Computed values

crystal & symmetry & case & theory & remark & result \\
\hline
gas-phase DEA reaction CF$_3$CH$_2$OH + e⁻ → OCH$_2$CF$_3$ + H⁻ & - & parent molecule: 2,2,2-trifluoroethanol & PBE0-D3(BJ)//ωB97X-D3(BJ) & not checked against measurements & thermochemical reaction threshold ΔE(0 K) 3.73 eV \\
the Σ13 (0001) twist grain boundary in hcp Ru & - & - & RPBE & not checked against measurements & work of separation per unit area 3.78 J m⁻² \\
reaction tmeda* → CH3N(CH3)CH2CHN(CH3)CH3* + H* on Co(0001) & - & tmeda: tetramethylethylenediamine & RPBE//rev-vdW-DF2 & the reactant is unbound in this method, so this means little & barrier height from the adsorbed reactant to the transition state 0.61 eV \\
WC & P-6m2 & Ni migration by the vacancy mechanism, on W's site, paired with a vacancy of W & PBEsol on r2SCAN geometries & the same calculation in r2SCAN missed its lab check & activation energy for diffusion with a frozen-in vacancy concentration 3.02 eV \\
an isolated pair of neutral B and Mg atoms & - & lowest electronic state found, classical scattering by the repulsive part of the potential, Mg striking B at rest, by laboratory energy & scalar-relativistic r2SCAN & not checked against measurements & nuclear stopping cross section per target atom at a projectile energy of 325 eV 219 eV Å²; nuclear stopping cross section per target atom at a projectile energy of 975 eV 319 eV Å²; nuclear stopping cross section per target atom at a projectile energy of 3248 eV 411 eV Å²; nuclear stopping cross section per target atom at a projectile energy of 9745 eV 400 eV Å² \\
zb-Zn$_{0.67}$Mg$_{0.33}$O:Sn with Sn on 2.08% of cation sites and compensating cation vacancies on 2.08% & - & stress-free, Zn$_{30}$Mg$_{16}$SnO$_{48}$ SQS supercell, one configuration & r2SCAN meta-GGA & not checked against measurements & ΔE relative to wurtzite 40.2 meV per formula unit \\
zinc-blende GaP & F-43m & Ru on Ga's site, net spin 0 μB at charge +1 and 1 μB at charge 0 & DD-r2SCAN & such values missed their lab check & PL FWHM (0 K, electron capture, initial charge +1) 0.16 eV; free-to-bound emission linewidth at 0 K (hole capture in charge state 0) 0.15 eV \\
Mo(110)-(2×1) with 0.5 ML of O in threefold hollow sites & - & S atom (in CH3O3S; bonded to 3 O and C) of reacted MeSO3H (split into CH3O3S (on Mo) and H (on O)), surface coverage 0.89 nm⁻² & r2SCAN on r2SCAN+rVV10 geometries & other products may be lower & initial-state Bader charge of S (no core hole) 3.14 e; final-state partial charge on S from Bader analysis, including the charge of the core hole 2.23 e; adsorbate Bader electron gain in the core-hole state (overstates charge transfer) 0.46 \\
one N atom replacing one O atom in amorphous Ga-Zn oxide (Ga:Zn atomic ratio 5:1) & - & in place of an O atom that had three Ga nearest neighbors at 1.82, 1.84 and 1.95 Å & r2SCAN meta-GGA & a learned potential made the glass; not checked against measurements, and a related check on crystals missed; one site in one model; may include the glass's own relaxation; includes a lasting rearrangement of the glass & ε(−1/+1) − E$_v$ 1.60 eV \\
CH$_3$CH(CH$_3$)CH$_3$ adsorbed on the Al/Sc-terminated Al$_3$Sc(111) surface & - & - & r2SCAN+rVV10//rev-vdW-DF2 & the same calculation in rev-vdW-DF2 missed its lab check on binding energies & harmonic Gibbs free energy of adsorption at 10 Pa and 200 °C 0.66 eV; harmonic Gibbs free energy of adsorption at 10 Pa and 300 °C 0.88 eV; harmonic Gibbs free energy of adsorption at 10 Pa and 400 °C 1.09 eV \\
Si-doped polar orthorhombic (Pca2_1) Hf$_{0.5}$Zr$_{0.5}$O$_2$ with Si on 3.12% of the cation sites and uncompensated vacancies on 3.12% of the O sites & - & stress-free, Zr$_{16}$Hf$_{15}$SiO$_{62}$ SQS supercell, one configuration & HSE06 hybrid DFT & not checked against measurements & computed bandgap energy (counting any defect levels) 2.11 eV \\
Al(CH$_3$)$_2$Cl$_2$* + TiCl$_3$* ⟶ Ti(CH$_3$)Cl$_3$* + Al(CH$_3$)Cl$_2$* step at the Al-terminated γ-TiAl (110) slab & - & - & harmonic transition-state theory on r2SCAN+rVV10//rev-vdW-DF2 & the same calculation in rev-vdW-DF2 missed its lab check on barriers; the saddle is only one stage's, and another may be higher; DFT didn't follow the whole path; the saddle is mainly another motion than the bond's breaking; the slab's lower magnetic state isn't used & common logarithm of the rate constant of the back reaction in s⁻¹ per site, at 300 °C and unit coverages -0.1 \\
N2H4 adsorbed on Ir(111) precovered with 3.9 NH per nm² & - & 1.03 nm² cell & rev-vdW-DF2 & this method missed its lab check on clean surfaces; the layer has a lower arrangement that the search missed; the search may have missed a lower arrangement of the layer & surface binding energy of the adsorbate, E$_b$ (negative if bound) -1.24 eV; adsorption energy penalty vs. the clean surface (positive = weaker binding) 0.49 eV \\
cleavage of fluorine from surface-bound SiF$_3$, with SiF$_2$ and F both staying adsorbed, on NbSi$_2$(10-12) terminated by silicon & - & - & rev-vdW-DF2 & this method missed its lab check; the top lies below the separated reactants or products & barrier height from the adsorbed reactant to the transition state 0.21 eV \\
free-standing (11-20)-cut membrane of corundum-structured Al$_2$O$_3$ (R-3c) comprising 6 cationic layers & - & 4.8 × 4.8 × 13.0 Å cell setting, surface peroxide formed by adding 1 O per face per 36 Å² cell & r2SCAN+rVV10 & not checked against measurements & mean surface M–(μ_3-O) bond distance 1.85 Å; ⟨q$_{Bader}$⟩ of surface O_3c -1.64 e; mean surface M–(μ_4-O) bond distance 1.96 Å; ⟨q$_{Bader}$⟩ of surface O_4c -1.68 e; mean bond length of peroxide O bound to 1 cation (at the surface) 1.85 Å; mean Bader charge of peroxide O bound to 1 cation (at the surface) -0.73 e \\
one Y atom on free-standing pristine monolayer GaS & - & - & rev-vdW-DF2 on r2SCAN+rVV10 geometries & the same calculation in r2SCAN+rVV10 missed its lab check & saddle-point energy for passing through, measured from the free-atom limit -1.27 eV \\
alpha-quartz silica & - & Nb-on-Si substitution (Nb$_{\mathrm{Si}}$), charge 0, spin 1/2, about C2 symmetry, nucleus: O with 2 Si at 1.61 Å, 4.26 Å from the atom with the most spin, mean of 2 alike & r2SCAN on HSE06 geometries & - & eQV_zz/h at the ¹⁷O nucleus -4.81 MHz; Voronoi atomic spin population ρ 0.001 electrons \\
Ti$_3$AlC(001)/a-HfO$_2$/Ti$_3$AlC(001) stack with an interstitial N & - & defect density = 7.2×10¹³ cm⁻², located in the electrode's outer plane at interface 1 & r2SCAN meta-GGA & one site in one model; the oxide holds a little charge at the Fermi level; only its sign was checked against measurements & electron Schottky barrier shift (positive if the effective work function rises) 0.03 eV \\
O-vacancy defect near the interface between Al$_2$O$_3$ and Al$_{0.25}$Ga$_{0.75}$N(0001) & - & Al$_2$O$_3$/Al$_{0.25}$Ga$_{0.75}$N interface #2 (N-polar, (000-1)), 3.9 Å on the amorphous Al$_2$O$_3$ side, bonded to 4 Al & TASK & one site in one model; a lower structure may be missing; the same calculation in HSE06 missed its lab check & effective electron correlation energy, U_eff, of the defect in charge state +1 -1.39 eV \\
He–Pd pair (neutral atoms, isolated) & - & pair energy minus the sum of the isolated-atom energies, lowest state found & scalar-relativistic LDA & not checked against measurements & pair potential V(r) at r = 1.3 Å 1.941 eV; pair potential V(r) at r = 1.4 Å 0.812 eV; pair potential V(r) at r = 1.5 Å 0.202 eV; pair potential V(r) at r = 1.6 Å -0.104 eV; pair potential V(r) at r = 1.8 Å -0.277 eV; pair potential V(r) at r = 2 Å -0.243 eV \\
the gas-phase dissociative ionization e⁻ + RhMeF → RhMe⁺ + F + 2 e⁻ & - & - & r2SCAN-D4//ωB97X-D3(BJ) & not checked against measurements & thermochemical reaction threshold ΔE(0 K) 11.97 eV \\
unsupported (011) nanosheet comprising 8 cationic layers of orthorhombic Pca21-ZrO$_2$ & - & polar axis [001], (1×2) surface cell of 76 Å² with 1 × (OH⁻ adsorbed on the P+ surface, H⁺ on the P− surface) & one-shot HSE06 on r2SCAN+rVV10 orbitals and geometries & not checked against measurements; sensitive to the arrangement of H; the k-mesh can miss a band edge & χ (bulk CBM, P⁺ surface) 1.78 eV; EA (bulk band edge, negative polar face) 1.87 eV \\
wurtzite GaN alloyed with In at 16.7% of the cation sites & - & (0001)-oriented film at 0% biaxial strain, single Ga$_{40}$In$_8$N$_{48}$ special quasirandom structure & r2SCAN+rVV10 & not checked against measurements & piezoelectric coupling coefficient k$_t$^2 2.2 % \\
TiN(100) + 22.4 H/nm² (adsorbed on the bare surface) & - & reaction 1/2 H2(g) → H(surface), A = 0.71 nm² per surface cell & r2SCAN+rVV10 & not checked against measurements; a rebuilt layer, which a real surface needn't reach & mean reaction energy between zero coverage and this coverage 0.03 eV; mean energy change of the reaction on going from 16.8 nm⁻² to this coverage 0.11 eV \\